Compound & Case & Method & Remark & Result \\
\hline
α-cristobalite SiO2(101) with 4.9 single silanols per nm² & surface O atom (bonded to Si, and to Ga of the adsorbate; accepting an H bond from O; 0.4 Å below the adsorbate-free surface's top heavy atom) beside reacted Ga(NMe2)3 (turned into C6H19GaN3 (with H from the slab, on O)), coverage 0.61 per nm² & HSE06 ΔSCF on r2SCAN+rVV10 geometries & its lab check passed, but had no case like this; other products may be lower & O 1s XPS binding energy referred to the vacuum level of the surface before adsorption and calibrated to a single measured peak 536.83 eV; EB(O 1s) − EB(substrate O 1s) -1.12 eV \\
bare (110) face of RuAl & O atom (in C8H10O2Ru; bonded to C, and to Ru of the surface; one of 2 alike) of reacted tricarbonyl(2,3-dimethylbutadiene)ruthenium (split into C8H10O2Ru (on Al and Ru) and CO (on Ru)), surface coverage 1.00 nm⁻² & RPBE ΔSCF on r2SCAN+rVV10 geometries & its lab check passed, but had no case like this; other products may be lower & binding energy of the O 1s photoemission line (zero at the Fermi level, calibrated using one measured line) 530.74 eV \\
HfO2/SiO2/strained-Si0.75Ge0.25(001) stack (Si in-plane lattice parameter) & mean line of the regular O atoms inside the amorphous HfO2 in a stack & HSE06 ΔSCF & one small model of the interface; the alloy is an ordered stand-in; includes this model's interface dipole & E_VBM(Si0.75Ge0.25) − ECL(O 1s), calibrated to one measured line 530.89 eV \\
amorphous Al2O3 bearing 7.2 OH groups per square nanometer & surface O atom (bonded to H and Al, and to Ga of the adsorbate; level with the adsorbate-free surface's top heavy atom) beside intact adsorbed GaMe3, surface coverage 0.90 nm⁻² & r2SCAN ΔSCF on r2SCAN+rVV10 geometries & its lab check passed, but had no case like this; one small patch, and a learned potential made the glass; the surface is metastable, as it has a lower form; a bond of the surface opens & O 1s XPS binding energy referred to the vacuum level of the surface before adsorption and calibrated to a single measured peak 537.04 eV; EB(O 1s) − EB(substrate O 1s) 1.01 eV; O 1s initial-state shift vs. the substrate line 0.31 eV; ΔBE_final(O 1s) vs. substrate peak 0.70 eV \\